DFT results

crystal & symmetry & system & functional & remark & result \\
\hline
BaSrW$_2$O$_8$ & #119 & - & PET-MAD-S 1.6 (machine-learned potential) & - & cell volume per atom 18.1 Å³ per atom \\
Cu2CdSiO4 & C2/m & - & vdW-DF & - & formation energy from the elements -1.41 eV atom⁻¹ \\
AuInI$_4$ & #82 & - & r2SCAN+rVV10 & - & calculated bandgap energy 1.96 eV \\
ZnGePAs & #160 & P = 1 GPa & DFT (LDA) & - & D(E) averaged from about 0.2 eV below to about 0.2 eV above E$_F$ 0.077 states/eV per atom \\
Ga$_2$Al$_2$BN$_5$ & #44 & - & DFT-r2SCAN & doubtful & electron band mass 0.42 m₀ \\
CdZn$_2$Se$_3$ & #156 & - & SCAN0 & - & calculated bandgap energy 2.75 eV \\
AsS & #12 & - & rVV10 & - & D(E) averaged from about 0.4 eV below to about 0.4 eV above E$_F$ 0.128 states/eV per atom \\
chalcopyrite MgSiAs$_2$ & - & -1.5% (001) biaxial strain & DFT (LDA) & - & ΔE vs. the undeformed cell 2.252 meV atom⁻¹; mean in-plane stress σ$_∥$ (positive = tensile) -1.056 GPa \\
AgIn$_2$AsS$_2$ & #119 & P = 4 GPa & PBEsol+D3 & - & lowest Γ-point phonon frequency excluding acoustic modes (imaginary reported as negative) 21.47 cm-1 \\
Cs$_2$NaNbSe$_4$ & #121 & - & DFT-HSE06 & - & calculated smallest valence-to-conduction band gap at the same k-point 2.646 eV; direction-averaged hole mass m$_h$ (harmonic mean) 1.331 m₀ \\
EuMn2Bi2 & P-3m1 & - & SOGGA & not the ground state & D(E) averaged from about 0.2 eV below to about 0.2 eV above E$_F$ 1.621 states/eV per atom; spin polarisation in the vicinity of the Fermi level -18.78 %; maximum spin magnetic moment on a single atom 6.581 μ_B \\
YCoIn$_5$ & #123 & - & MACE-MPA-0 (machine-learned potential) & - & cell volume per atom 22.7 Å³ per atom \\
CdGa$_4$Bi$_4$Te & #160 & - & DFT-PBEsol & - & formation energy from the elements -0.02 eV atom⁻¹ \\
Ta$_2$Ge$_3$ & #139 & - & DFT-r2SCAN & - & c-axis resistivity–mean free path product 10.36 10⁻¹⁶ Ω m² \\
InGa2As3 & Pmm2 & - & DFT-HSE06 & - & calculated bandgap energy 0.84 eV \\
MgCdZn$_5$S$_7$ & #160 & - & DFT-PBEsol & - & cell volume per atom 20.4 Å³ per atom \\
Sc$_2$CoAg & #123 & P = 6 GPa & DFT-PBEsol & - & cell volume per atom 16.1 Å³ per atom \\
BaAuIn$_3$ & #107 & - & PET-MAD-S 1.6 (machine-learned potential) & - & elastic tensor component C$_{44}$ 30.47 GPa; Poisson's ratio (Hill) 0.315; longitudinal sound velocity v$_l$ (polycrystalline) 3.184 km/s; polycrystalline shear wave velocity 1.656 km/s; Debye temperature from elastic wave velocities 182.1 K \\
MoSbBi & I4/mmm & at 1 GPa & r2SCAN+D3(BJ) & - & calculated bandgap energy 0.00 eV \\
Hf3ZrPb8 & Cm & - & DFT-PBEsol & - & mass per unit volume 12.91 g/cm3; nearest-neighbor distance averaged over all atoms 3.074 Å; lattice parameter a 8.537 Å; b-axis length 8.785 Å; unit cell dimension c 8.121 Å; interaxial angle β in the conventional cell 105.2 degrees \\
HfZrLiAg & #99 & - & HISS & doubtful & Fermi-surface average of v$_F$ 5.002 10⁵ m/s \\
In$_4$Co$_4$BiSb$_3$ & #215 & under uniaxial strain of +2% in the [110] direction, other dimensions fixed & DFT-r2SCAN & without LO-TO splitting & top zone-centre optical mode 188 cm-1 \\
MgTi2O4 & Fd-3m & +1% uniaxial strain along [001] & GFN1-xTB (tight binding) & - & calculated bandgap energy 0.00 eV \\
Cd2Be2S3Se & Amm2 & at 10 GPa & DFT-PBEsol & - & cell volume per atom 17.5 Å³ per atom \\
TiZrZn2 & P4/mmm & - & DFT-PBEsol & - & compression modulus 122 GPa \\
MgZn$_4$S$_4$Se & #160 & - & PET-OMAD-S (machine-learned potential) & - & elastic tensor component C$_{44}$ 22.15 GPa; Poisson's ratio (Hill) 0.320; longitudinal sound velocity v$_l$ (polycrystalline) 5.122 km/s; polycrystalline shear wave velocity 2.638 km/s; Debye temperature from elastic wave velocities 321.7 K \\
ZnCdGa$_4$O$_8$ & #12 & sheared by +1.2% between the [001] and [010] axes & GW (G0W0@PBEsol) & - & calculated bandgap energy 2.56 eV \\
GaGe$_5$ & #164 & - & DFT-PBEsol & without LO-TO splitting & top zone-centre optical mode 144 cm-1 \\
Ca3Zn3BiAs2H3 & R3 & on the lattice of Ca3Zn3BiSb2H3 & DFT-r2SCAN & - & nearest-neighbor distance averaged over all atoms 2.110 Å; average distance from the As site to its 3 nearest neighbors 2.535 Å \\
AgBiO$_2$ & #166 & - & DFT-HSE06 & - & calculated bandgap energy 1.87 eV \\
AgLiSn$_2$Br$_6$ & #146 & - & DFT-PBEsol & - & Debye temperature from elastic wave velocities 102.0 K \\
Sr$_2$H$_3$F & #224 & - & DFT-r2SCAN & - & formation energy from the elements -1.54 eV atom⁻¹ \\